aqueous [As(C2H4NO2)(OH)2], seesaw, singlet, ligand bound by 1 amine N and 1 carboxyl O; ligand, in any protonation state: glycinate by B3LYP-D4/C-PCM with 12 explicit outer waters → average distance from arsenic to the coordinated amino nitrogen 2.038 Å, d_av(As–O_carboxyl) 2.452 Å, average As–OH bond length 1.817 Å, hydrogen-bond number N_HB (donor: solute, acceptor: outer waters) 4, total number of HBs accepted from the outer solvating waters 4